The reaction O-AlEt2* + N2H4 → O-AlEt(NHNH2)* + C2H6 (co-reactant's ligand exchange; following O-H* + AlEt3 → O-AlEt2* + C2H6; the grafted Al is bonded to one O and one OH of the surface) on α-cristobalite SiO2(101) with a single-silanol density of 4.9 nm⁻² (slab area 1.63 nm² per cell) was studied in HSE06-D3(BJ)//r2SCAN+rVV10 (remark: not checked against measurements; includes a rearrangement of the surface), where its binding energy of the reactant to the surface (negative if bound) equals -1.22 eV.